Computed values

tetragonal Bi2O3 in P-4, #81 | r²SCAN+D4 | computed excess of a free layer's least direct gap over its band gap 0.04 eV | depth of a free layer's highest filled level below the vacuum's 3.17 eV | step in the vacuum level across a free layer 0.00 eV | computed excess of a free layer's band gap over the crystal's 0.36 eV | net moment of a free layer 0 μB per nm²
orthorhombic HfW2B3(102) slab in Pnma, #62 | r2SCAN | work function 4.52 eV
monoclinic PbThO4 in C2/c, #15 | HSE06+D3 | formation energy -2.40 eV per atom
monoclinic Co7Au9O16 in C2/m, #12, NM calculation | r²SCAN+U | volume 11.4 Å³ per atom
Tl2Bi2SnO6 in P-3 | the RPA on parting layers (on PBEsol's orbitals, with r²SCAN+rVV10's spacing and relaxation) | exfoliation energy by the RPA 14.3 meV/Å²
Ba7BiCu4Ir4O24 in P1 | r²SCAN+U | formation energy -1.78 eV per atom
hexagonal ZnNb4S8 in P63/mmc, #194 | r2SCAN | shear modulus 44 GPa | Young's modulus 111 GPa
monoclinic Cm2MoO6 in P2/c, #13 | r²SCAN+U | volume 13.4 Å³ per atom
WMoO6 in P21/c | r²SCAN+rVV10 | volume 12.8 Å³ per atom
hexagonal CaPd6Ag in P63/mmc, #194 | r2SCAN | volume 16.1 Å³ per atom
tetragonal CsAg2I3 in P-4m2, #115 | HSE06 | computed band gap 3.07 eV
monoclinic Ti2W3N5 in C2, #5 | r2SCAN | magnetic moment 0.00 μB per atom
tetragonal Cu2ZnSiTe4 in I-4, #82 | r²SCAN+rVV10 | magnetic moment 0.00 μB per atom
monoclinic Rh4GaGeAs2(011) slab in Pm, #6 | r2SCAN (remark: on the As side of (011), next to Rh) | energy of H2's fragments side by side in r2SCAN -0.30 eV
monoclinic Gd3LuTi4O14 in C2, #5 | HSE06 | computed band gap 4.50 eV
trigonal Mg3Al4As6S8Cl2 in P-3m1, #164, P atom occupying a S lattice site (PS) | r²SCAN+rVV10, against HSE06's band edges | defect's donor level, below the conduction-band bottom 1.93 eV | defect's acceptor level, above the valence-band top 0.25 eV | defect's deepest level, from the nearer band edge 0.25 eV
trigonal Ni2ZnSn2 in P-3m1, #164 | r2SCAN | formation energy -0.16 eV per atom
Zn3BeS4 in R3m | HSE06 | computed band gap 3.75 eV
cubic K3AsTe3 in P213, #198 | r²SCAN+rVV10 | magnetic moment 0.00 μB per atom
Sr3WN4 in P-421c | r²SCAN+rVV10 | formation energy -1.10 eV per atom
monoclinic K2NbF7(001) slab in P21/c, #14 | r2SCAN | surface energy 0.23 J/m²
cubic Al3Si in Pm-3m, #221 | r2SCAN | formation energy 0.15 eV per atom
rhombohedral CaZr8Mo4Sn3B20 in R-3m, #166 | r2SCAN | magnetic moment 0.00 μB per atom
tetragonal KLa3Te4(001) slab in I4/mmm, #139 | r²SCAN+rVV10 | surface energy 0.51 J/m²